Relaxed structures from a DFT study of Mn on Al's site at the Al core of the 30° Shockley partial in AlAs (F-43m)

They can include metastable forms and reference structures, such as a clean host or a free molecule. Learned potentials proposed many of the starting structures, and made any amorphous part.

The defect in the dipole's cell (Al287As288Mn, charge +1, net moment 5 μB), relaxed in r2SCAN:
576
Lattice="21.4726 -19.6914 0.9582 20.3661 19.6914 -0.876 0 0 16.0645" pbc="T T T"
As 12.512 9.416 -0.372
Al 14.85 10.226 -0.254
Al 28.768 10.236 -0.313
As 17.217 6.142 -0.201
As 24.186 6.133 -0.166
Al 19.54 6.953 -0.167
Al 26.494 6.955 -0.223
As 19.513 9.41 -0.187
As 26.463 9.408 -0.233
Al 21.832 10.225 -0.182
As 14.875 12.691 -0.235
As 21.833 12.683 -0.153
Al 17.208 13.508 -0.16
Al 24.147 13.5 -0.181
As 21.944 2.856 -0.08
Al 17.286 3.688 -0.131
Al 24.252 3.677 -0.103
As 17.271 15.97 -0.076
As 24.17 15.958 -0.109
Al 19.607 16.805 -0.053
Al 15.239 0.417 0.043
Al 22.074 0.401 0.049
Al 29.043 0.429 0.036
As 12.995 -0.46 0.127
As 19.765 -0.415 0.058
Al 19.904 -2.87 0.172
Al 26.913 -2.873 0.248
Al 13.016 -2.923 0.279
As 29.343 -6.957 0.392
As 31.704 -3.602 0.398
Al 10.744 -6.307 0.46
Al 31.67 -6.091 0.485
As 10.779 -3.896 0.467
As 8.402 -7.014 0.59
Al 6.102 -2.9 0.705
Al 34.086 -2.863 0.774
As 6.15 -0.428 0.844
Al 3.911 0.444 0.948
Mn 32.147 0.632 1.03
As 34.362 -0.44 1.071
As 41.279 -0.423 1.056
Al 38.98 0.411 1.112
As 4.237 2.887 1.198
Al 6.597 3.685 1.268
Al 34.565 3.78 1.422
As 6.654 6.145 1.372
As 34.601 6.221 1.488
As 32.28 3.024 1.635
Al 9 6.93 1.556
Al 11.345 10.256 1.614
As 11.441 2.818 1.665
As 13.707 6.138 1.713
Al 29.956 7.01 1.663
As 29.94 9.454 1.68
As 9.597 -0.614 1.752
Al 13.764 3.679 1.788
Al 27.704 3.7 1.831
As 20.706 6.134 1.849
As 27.661 6.155 1.781
Al 23.022 6.95 1.84
Al 16.039 6.953 1.794
As 16.021 9.414 1.767
As 22.991 9.406 1.823
Al 18.35 10.227 1.819
Al 25.305 10.221 1.783
As 18.364 12.688 1.848
As 25.298 12.676 1.81
As 18.458 2.862 1.9
As 25.414 2.857 1.912
Al 20.774 3.678 1.915
Al 20.688 13.508 1.866
As 20.74 15.968 1.946
Al 23.06 16.803 1.927
Al 25.566 0.403 2.043
As 16.307 -0.415 2.106
As 23.262 -0.422 2.063
As 30.183 -0.413 2.102
Al 11.787 0.404 2.054
Al 18.61 0.409 2.063
As 18.767 -16.817 2.187
Al 21.082 -15.985 2.155
As 21.146 -13.525 2.238
Al 23.469 -12.708 2.25
As 21.083 -3.69 2.188
Al 16.439 -2.871 2.212
Al 23.4 -2.877 2.196
Al 16.543 -12.674 2.29
As 16.537 -10.223 2.323
As 23.491 -10.247 2.281
Al 18.851 -9.414 2.28
Al 25.818 -9.436 2.328
As 18.826 -6.959 2.267
As 25.81 -6.975 2.304
Al 14.182 -6.164 2.347
Al 21.142 -6.147 2.253
As 14.141 -3.705 2.307
As 28.103 -3.702 2.29
Al 30.422 -2.84 2.335
Al 28.138 -6.161 2.376
Al 9.565 -3.015 2.392
As 30.495 -10.283 2.473
Al 11.895 -9.447 2.458
As 11.881 -7.001 2.492
As 32.836 -6.955 2.523
Al 7.239 -6.205 2.609
Al 35.18 -6.171 2.723
As 7.254 -3.755 2.662
Al 7.501 0.415 2.731
As 35.232 -3.706 2.801
Al 37.582 -2.883 2.891
As 2.844 -0.424 2.966
Al 0.554 0.42 3.019
As 37.762 -0.418 3.088
Al 35.473 0.451 3.094
As 7.82 2.824 3.262
As 35.669 2.897 3.406
Al 33.437 6.994 3.519
Al 10.19 3.59 3.607
Al 31.101 3.787 3.625
As 10.182 6.073 3.594
As 12.513 9.413 3.646
As 31.113 6.223 3.661
Al 12.511 6.937 3.699
Al 28.777 10.25 3.698
As 14.945 2.857 3.836
As 17.212 6.133 3.817
As 24.189 6.137 3.847
Al 26.495 6.965 3.791
As 19.515 9.408 3.829
As 26.469 9.419 3.782
Al 14.847 10.23 3.763
Al 21.836 10.226 3.835
As 14.868 12.698 3.784
Al 24.164 13.509 3.834
As 21.945 2.857 3.933
As 28.848 2.887 3.852
Al 17.277 3.675 3.89
Al 24.248 3.681 3.91
Al 19.537 6.949 3.85
As 21.847 12.687 3.863
Al 17.202 13.51 3.854
As 17.256 15.973 3.937
As 24.219 15.974 3.905
Al 28.974 0.438 4.015
Al 19.59 16.803 3.962
As 19.795 -0.42 4.065
As 26.701 -0.428 4.091
Al 15.086 0.409 4.081
Al 22.092 0.403 4.054
As 22.225 -16.811 4.158
Al 17.62 -15.98 4.206
Al 24.556 -15.983 4.172
As 17.608 -3.696 4.216
As 24.578 -3.698 4.227
Al 19.914 -2.875 4.187
As 12.749 -0.428 4.191
As 17.672 -13.519 4.286
As 24.627 -13.525 4.261
Al 19.99 -12.7 4.253
Al 26.96 -12.713 4.329
As 20.003 -10.24 4.286
As 26.993 -10.249 4.35
Al 15.375 -9.428 4.344
Al 22.324 -9.426 4.286
As 15.354 -6.975 4.338
As 22.307 -6.967 4.27
Al 17.663 -6.152 4.277
Al 24.631 -6.158 4.298
Al 12.958 -2.882 4.3
Al 26.901 -2.882 4.263
As 13.068 -10.257 4.433
As 29.336 -6.961 4.41
As 31.679 -3.62 4.408
Al 29.328 -9.438 4.458
Al 10.689 -6.147 4.484
Al 31.666 -6.11 4.503
As 10.646 -3.657 4.497
As 8.394 -6.991 4.604
Al 6.175 -2.899 4.716
Al 34.042 -2.886 4.799
As 6.438 -0.433 4.811
Al 4.097 0.412 4.934
As 34.305 -0.417 5.114
As 41.198 -0.423 5.071
Al 38.903 0.42 5.123
As 4.269 2.869 5.205
Al 6.617 3.675 5.267
As 6.664 6.139 5.377
Al 34.591 3.766 5.454
As 34.587 6.206 5.518
Al 32.229 0.663 5.58
Al 9.005 6.93 5.566
Al 11.347 10.257 5.631
As 11.398 2.789 5.706
As 32.26 3.043 5.655
As 13.696 6.119 5.733
Al 29.947 7.012 5.679
As 29.937 9.454 5.689
Al 13.742 3.654 5.814
As 27.653 6.158 5.796
Al 16.031 6.943 5.809
As 16.019 9.406 5.779
As 22.991 9.403 5.84
Al 18.348 10.224 5.832
Al 25.304 10.216 5.801
As 25.294 12.669 5.831
As 18.464 2.86 5.914
As 25.4 2.859 5.929
Al 20.779 3.676 5.932
Al 27.686 3.707 5.854
As 20.709 6.132 5.865
Al 23.024 6.947 5.856
As 18.366 12.686 5.857
Al 20.69 13.508 5.876
As 20.746 15.97 5.948
Al 23.065 16.809 5.926
Al 18.625 0.407 6.049
As 16.328 -0.422 6.059
As 23.229 -0.428 6.087
As 30.161 -0.419 6.075
Al 25.52 0.404 6.069
As 18.745 -16.813 6.204
Al 21.068 -15.983 6.172
As 21.076 -3.695 6.21
Al 16.44 -2.877 6.212
Al 23.391 -2.882 6.216
As 21.138 -13.524 6.254
Al 16.535 -12.684 6.311
Al 23.462 -12.701 6.267
As 16.53 -10.232 6.346
As 23.49 -10.242 6.298
Al 18.846 -9.42 6.3
Al 25.819 -9.431 6.347
As 18.82 -6.964 6.289
As 25.814 -6.968 6.321
Al 14.185 -6.17 6.346
Al 21.137 -6.152 6.273
As 14.142 -3.714 6.284
As 28.108 -3.685 6.31
Al 11.661 0.39 6.273
Al 11.894 -9.454 6.44
As 11.883 -7.009 6.437
Al 28.143 -6.153 6.396
Al 30.444 -2.874 6.371
As 30.497 -10.283 6.488
As 32.835 -6.954 6.543
Al 7.235 -6.217 6.637
Al 9.538 -3.012 6.63
Al 35.175 -6.155 6.741
As 7.233 -3.771 6.717
As 35.215 -3.682 6.828
Al 37.575 -2.884 6.909
As 2.865 -0.415 6.905
Al 0.566 0.421 6.977
Al 7.372 0.44 6.952
As 37.728 -0.418 7.118
Al 35.435 0.448 7.228
As 9.544 -0.606 7.253
As 7.784 2.859 7.299
As 35.657 2.896 7.452
Al 33.427 7.013 7.549
Al 10.168 3.608 7.637
As 10.175 6.087 7.612
Al 31.086 3.791 7.707
As 31.107 6.229 7.671
Al 12.509 6.94 7.715
As 12.513 9.416 7.662
Al 28.769 10.233 7.714
As 14.968 2.858 7.849
As 17.218 6.14 7.831
Al 26.492 6.954 7.817
As 19.514 9.409 7.844
As 26.464 9.407 7.801
Al 14.849 10.231 7.774
As 14.874 12.698 7.79
Al 24.148 13.499 7.85
As 28.835 2.889 7.862
Al 17.288 3.686 7.902
Al 24.251 3.676 7.938
As 24.185 6.132 7.868
Al 19.542 6.952 7.865
Al 21.834 10.223 7.85
As 21.835 12.682 7.878
Al 17.209 13.51 7.866
As 17.272 15.972 7.942
As 24.172 15.957 7.921
Al 28.96 0.445 8.046
As 21.944 2.854 7.956
Al 19.608 16.806 7.971
As 19.763 -0.417 8.092
As 26.69 -0.425 8.082
Al 15.241 0.416 8.076
Al 22.071 0.399 8.085
As 22.229 -16.812 8.162
Al 17.611 -15.982 8.231
Al 24.562 -15.985 8.174
As 17.591 -3.69 8.235
As 24.577 -3.698 8.243
Al 19.902 -2.872 8.205
As 12.996 -0.461 8.159
As 17.668 -13.522 8.306
As 24.629 -13.526 8.268
Al 19.986 -12.702 8.271
Al 26.966 -12.722 8.339
As 20.003 -10.243 8.303
Al 22.323 -9.428 8.304
As 22.308 -6.969 8.287
Al 24.631 -6.157 8.315
Al 17.652 -6.147 8.296
Al 13.017 -2.924 8.311
Al 26.897 -2.877 8.286
As 26.995 -10.255 8.364
Al 15.365 -9.421 8.363
As 15.338 -6.965 8.358
As 29.338 -6.961 8.428
As 31.689 -3.616 8.44
As 13.048 -10.227 8.451
Al 29.329 -9.439 8.473
Al 10.744 -6.309 8.492
Al 31.667 -6.105 8.523
As 10.78 -3.897 8.499
As 8.402 -7.016 8.62
Al 6.103 -2.9 8.735
Al 34.046 -2.824 8.842
As 6.153 -0.428 8.872
Al 3.915 0.445 8.973
As 41.262 -0.419 9.066
Al 38.959 0.415 9.116
As 34.184 -0.366 9.193
As 4.239 2.887 9.228
Al 6.599 3.686 9.3
As 6.655 6.146 9.404
Al 34.543 3.761 9.496
As 34.586 6.205 9.534
Al 9.001 6.932 9.589
Al 11.347 10.259 9.649
As 11.442 2.818 9.698
As 32.235 3.025 9.677
As 13.708 6.138 9.745
Al 29.949 7.017 9.7
As 29.938 9.459 9.708
As 9.598 -0.614 9.784
Al 13.765 3.679 9.82
As 27.661 6.148 9.818
Al 16.039 6.953 9.824
As 16.023 9.413 9.793
Al 18.351 10.228 9.848
Al 25.305 10.221 9.818
As 25.298 12.676 9.843
As 18.459 2.861 9.934
Al 27.714 3.692 9.9
As 20.707 6.134 9.883
Al 23.023 6.949 9.875
As 22.992 9.406 9.856
As 18.366 12.689 9.874
Al 20.689 13.509 9.895
As 30.076 -0.433 10.036
As 25.419 2.858 9.953
Al 20.776 3.677 9.951
As 20.742 15.97 9.971
Al 23.061 16.804 9.954
As 16.309 -0.415 10.139
As 23.256 -0.424 10.102
Al 11.788 0.404 10.086
Al 18.612 0.409 10.099
Al 25.557 0.403 10.095
As 18.756 -16.816 10.215
Al 21.076 -15.985 10.183
As 21.08 -3.692 10.222
Al 16.44 -2.871 10.245
Al 23.396 -2.879 10.234
As 21.142 -13.526 10.268
Al 16.53 -12.684 10.329
Al 23.467 -12.708 10.282
As 23.49 -10.248 10.314
Al 18.846 -9.419 10.314
As 18.823 -6.963 10.3
As 25.809 -6.974 10.337
Al 21.139 -6.149 10.287
As 14.141 -3.705 10.339
As 28.094 -3.697 10.328
Al 32.211 0.674 10.348
As 16.531 -10.231 10.357
Al 25.818 -9.436 10.361
Al 14.182 -6.164 10.38
Al 28.137 -6.158 10.413
Al 9.564 -3.015 10.424
Al 30.414 -2.846 10.376
As 30.496 -10.281 10.507
Al 11.895 -9.447 10.492
As 11.881 -7.001 10.524
As 32.84 -6.951 10.559
Al 7.239 -6.205 10.639
Al 35.184 -6.163 10.749
As 7.253 -3.754 10.694
As 35.243 -3.698 10.823
Al 7.499 0.415 10.762
Al 37.598 -2.886 10.918
As 2.847 -0.423 10.986
Al 0.559 0.422 11.03
As 37.819 -0.43 11.106
Al 35.524 0.385 11.184
As 7.82 2.824 11.294
As 35.669 2.862 11.452
Al 10.189 3.59 11.638
As 10.182 6.073 11.626
Al 33.436 7.004 11.567
Al 31.147 3.834 11.73
As 31.106 6.264 11.698
Al 12.511 6.937 11.731
As 12.513 9.413 11.678
Al 28.775 10.255 11.729
As 17.212 6.134 11.848
Al 26.498 6.962 11.83
As 26.47 9.418 11.816
Al 14.849 10.226 11.79
As 14.873 12.69 11.805
As 14.945 2.857 11.869
As 28.896 2.868 11.893
Al 17.276 3.676 11.922
As 24.19 6.137 11.882
Al 19.537 6.951 11.883
As 19.514 9.41 11.861
Al 21.835 10.228 11.867
As 21.844 12.69 11.895
Al 17.206 13.505 11.884
Al 24.162 13.511 11.866
As 24.215 15.976 11.937
As 21.951 2.858 11.97
Al 24.256 3.68 11.952
As 17.267 15.966 11.964
Al 19.597 16.802 11.99
As 19.799 -0.419 12.102
As 26.717 -0.42 12.131
Al 15.086 0.41 12.113
Al 22.097 0.404 12.096
Al 29.019 0.4 12.096
As 22.226 -16.809 12.182
Al 17.607 -15.987 12.239
Al 24.556 -15.981 12.2
As 17.609 -3.694 12.249
Al 19.915 -2.873 12.221
As 12.749 -0.427 12.223
As 17.671 -13.524 12.319
As 24.629 -13.522 12.292
Al 19.988 -12.702 12.285
As 20.003 -10.242 12.318
Al 22.324 -9.426 12.319
As 22.308 -6.966 12.303
Al 24.633 -6.155 12.332
Al 17.664 -6.15 12.31
As 24.58 -3.696 12.262
Al 12.958 -2.881 12.332
Al 26.901 -2.872 12.307
Al 26.962 -12.709 12.361
As 26.997 -10.244 12.381
Al 15.378 -9.423 12.379
As 15.356 -6.971 12.371
As 29.346 -6.95 12.442
As 31.708 -3.587 12.438
As 13.072 -10.248 12.468
Al 29.332 -9.429 12.49
Al 10.689 -6.144 12.516
Al 31.674 -6.083 12.533
As 10.645 -3.655 12.529
As 8.393 -6.987 12.635
Al 6.173 -2.899 12.748
Al 34.094 -2.857 12.837
As 6.434 -0.433 12.842
Al 32.313 0.682 12.949
Al 4.092 0.413 12.964
As 41.243 -0.426 13.091
Al 38.962 0.421 13.138
As 34.456 -0.444 13.231
As 4.266 2.87 13.236
Al 6.615 3.675 13.299
As 6.663 6.139 13.408
Al 34.584 3.761 13.495
As 34.601 6.208 13.552
Al 9.005 6.931 13.598
As 11.397 2.789 13.738
As 32.292 3.016 13.712
Al 29.942 7.035 13.713
As 29.934 9.473 13.724
Al 11.345 10.262 13.661
Al 13.741 3.654 13.846
As 13.695 6.119 13.765
As 27.659 6.149 13.829
Al 16.03 6.944 13.841
As 16.018 9.407 13.811
Al 25.304 10.218 13.832
As 18.463 2.862 13.946
Al 27.721 3.689 13.888
As 20.708 6.134 13.897
Al 23.024 6.949 13.888
As 22.99 9.405 13.872
Al 18.347 10.225 13.865
As 18.364 12.687 13.892
As 25.292 12.672 13.863
Al 20.688 13.51 13.91
As 25.421 2.86 13.965
Al 20.778 3.679 13.963
As 20.743 15.971 13.984
Al 23.063 16.809 13.96
As 16.328 -0.42 14.092
As 23.248 -0.423 14.126
As 30.335 -0.342 14.125
Al 18.625 0.41 14.082
Al 25.547 0.405 14.111
As 18.757 -16.81 14.228
Al 21.074 -15.98 14.2
As 21.08 -3.691 14.244
Al 16.441 -2.875 14.244
As 21.145 -13.52 14.284
Al 16.54 -12.679 14.344
Al 23.467 -12.697 14.298
As 23.495 -10.237 14.329
Al 18.85 -9.416 14.333
As 18.824 -6.96 14.322
Al 21.14 -6.148 14.306
As 14.142 -3.711 14.316
As 28.136 -3.665 14.339
Al 23.396 -2.877 14.251
Al 11.658 0.39 14.305
As 16.537 -10.226 14.379
Al 25.824 -9.423 14.379
As 25.824 -6.959 14.352
Al 14.187 -6.167 14.379
Al 28.155 -6.134 14.426
Al 30.468 -2.799 14.391
As 30.497 -10.282 14.519
Al 11.894 -9.446 14.472
As 11.883 -7.002 14.469
As 32.837 -6.948 14.571
Al 7.234 -6.216 14.67
As 7.231 -3.771 14.749
Al 9.537 -3.011 14.662
Al 35.186 -6.178 14.768
As 35.249 -3.723 14.844
Al 37.598 -2.889 14.941
As 2.869 -0.415 14.942
Al 0.571 0.421 15.018
Al 7.367 0.44 14.985
As 37.862 -0.435 15.143
Al 35.591 0.413 15.233
As 9.54 -0.605 15.285
As 7.781 2.859 15.331
As 35.694 2.881 15.472
As 10.174 6.086 15.644
Al 33.433 7.025 15.571
Al 10.166 3.608 15.669
Al 31.136 3.815 15.731
As 31.112 6.251 15.693
Al 12.508 6.94 15.746
As 14.967 2.859 15.881
As 28.877 2.886 15.902
As 26.747 -0.418 16.118
As 22.23 -16.811 16.194
Al 24.563 -15.985 16.206
Al 17.627 -15.979 16.261
As 17.682 -13.518 16.336
As 24.631 -13.525 16.3
Al 19.995 -12.698 16.302
As 20.01 -10.239 16.335
Al 22.329 -9.423 16.335
As 22.314 -6.964 16.318
Al 24.638 -6.151 16.345
Al 17.655 -6.144 16.327
As 17.593 -3.686 16.267
As 24.589 -3.692 16.273
Al 26.967 -12.72 16.37
As 26.997 -10.252 16.395
Al 15.369 -9.414 16.393
As 15.341 -6.959 16.39
As 13.053 -10.216 16.481
Al 29.331 -9.435 16.504
